{"compound": "NaAc2MnO6", "space_group": "P21/c", "method": "r2SCAN+U", "formation enthalpy [eV atom⁻¹]": -2.75}
{"compound": "TiMoN", "space_group": "P4/nmm", "method": "r2SCAN", "magnitude of the N quadrupole coupling constant [MHz]": 0.087, "maximum nitrogen nuclear quadrupole resonance (NQR) frequency [MHz]": 0.065}
{"compound": "La6CoIr2Pt", "space_group": "R3, rhombohedral", "method": "r2SCAN", "CIELAB lightness L*": 75, "a* coordinate in CIELAB color space": -1, "colour coordinate b*": 1, "C* value in CIELAB color space": 2}
{"compound": "BaPbCr2O8", "space_group": "C2/m", "method": "r2SCAN", "principal component of the electric field gradient at the chromium site [×10²¹ V/m²]": 1.44, "chromium electric field gradient (EFG) asymmetry parameter": 0.93, "magnitude of the Cr quadrupole coupling constant [MHz]": 5.21, "maximum chromium nuclear quadrupole resonance (NQR) frequency [MHz]": 2.96}
{"compound": "K2MgCdSb2", "space_group": "P-4m2, tetragonal", "method": "r2SCAN+rVV10", "formation enthalpy [eV atom⁻¹]": -0.63}
{"compound": "YRu4P2", "space_group": "P42/mnm, tetragonal", "method": "r2SCAN", "absorptive part of the interband relative permittivity at 0.5 eV": 61, "absorptive part of the interband relative permittivity at 0.75 eV": 45, "absorptive part of the interband relative permittivity at 1 eV": 38, "absorptive part of the interband relative permittivity at 1.25 eV": 34, "absorptive part of the interband relative permittivity at 1.5 eV": 33, "absorptive part of the interband relative permittivity at 2 eV": 34}
{"compound": "Ti3O5", "space_group": "Cmc21, orthorhombic", "method": "r2SCAN+U", "B/G ratio": 2.78, "longitudinal speed of sound [km s⁻¹]": 8.21, "S-wave velocity V_S [km s⁻¹]": 4.05, "v_m [km s⁻¹]": 4.55, "θ_D [K]": 594, "κ_L,min [W/(m·K)]": 1.7}
{"compound": "Sr2Pd3O8", "space_group": "C2/m, monoclinic", "method": "r2SCAN", "electron occupation of the 4d subshell per palladium atom": 7.9, "occupied Pd 4d band center relative to the valence band maximum [eV]": -3.93, "electron occupation of the 2p subshell per oxygen atom": 4.9, "occupied O 2p band center relative to the valence band maximum [eV]": -3.03}
{"compound": "CaCuScSe3", "space_group": "Cmcm, orthorhombic", "method": "r2SCAN", "NN Cu–Se separation [angstrom]": 2.40, "NN Sc–Se separation [angstrom]": 2.73, "NN Ca–Se separation [angstrom]": 2.97}
{"compound": "BaPtTaO6", "space_group": "P312, trigonal", "method": "r2SCAN", "B/G ratio": 3.15, "longitudinal speed of sound [km s⁻¹]": 4.32, "S-wave velocity V_S [km s⁻¹]": 2.04, "v_m [km s⁻¹]": 2.30, "θ_D [K]": 273, "κ_L,min [W/(m·K)]": 0.75}
{"compound": "C10H18CuN2O8", "space_group": "P21/c", "method": "r2SCAN+rVV10 shifted to the HSE06 gap", "n(0)": 1.66, "high-frequency dielectric constant": 2.75, "n at 589 nm": 1.69, "long-wavelength Δn": 0.216, "Δn(589 nm)": 0.260, "Abbe number": 24}
{"compound": "Sc5Pt2Sb", "space_group": "I4/mcm", "method": "r2SCAN", "plasma frequency [eV]": 1.52, "root mean square (RMS) electron velocity on the Fermi surface [×10⁵ m/s]": 1.83, "ρ·λ [×10⁻¹⁶ Ω m²]": 43.4, "minimum unscreened plasma frequency [eV]": 1.29, "Drude plasma energy (maximum over directions) [eV]": 1.90, "ρ × λ (best axis) [×10⁻¹⁶ Ω m²]": 30.1}